[harmonic transition-state theory on rev-vdW-DF2] loss of one Cl atom from adsorbed RhCl(CO)2 to the Rh(211) surface, leaving Rh(CO)2* and Cl*, at a boron precoverage of 10.3 atoms per nm², periodic surface cell of 1.07 square nanometres (remark: this method missed its lab check on clean surfaces' barriers; may be too fast, as any rise to the separated fragments isn't counted): log10 of the reactive sticking probability at 300 °C = 0.0
[r²SCAN on r²SCAN+rVV10 geometries] (NH2 + H)/AlN(10-10) (one Al-NH2 bond per top Al, one N-H bond per top N), C atom (bonded to 3 H and Al; C-Al 1.95 Å) of intact adsorbed AlMe2Cl, surface coverage 1.08 nm⁻²: ground-state partial charge on C from Bader analysis = -0.71 e, net Bader charge of the core-ionized carbon atom, core-hole charge included = -1.36 e, adsorbate Bader electron gain in the core-hole state (overstates charge transfer) = 0.09
[PBEsol on rescaled r²SCAN geometries] cadmium telluride (CdTe) (F-43m), (100) cleavage, fracture surfaces ending in Te and Cd layers respectively, originally 1.64 Å apart (remark: not checked against measurements; may be of another magnetic state): critical stress σc for rigid cleavage, estimated at the r²SCAN peak-stress opening = 12.1 GPa
[HSEsol] zircon-type hafnium silicate, complex of fluorine at the oxygen position and lanthanum at the hafnium position, lowest formation energy configuration for each q (remark: not checked against measurements): relaxation volume at charge +1, Fermi level at the top of the valence band = 17.6 Å³, relaxation volume at charge +1, Fermi level at the bottom of the conduction band = 21.2 Å³